DFT results

1. CuCoSnS₄ (space group Imma, no. 74): r2SCAN meta-GGA volume 18 Å³/atom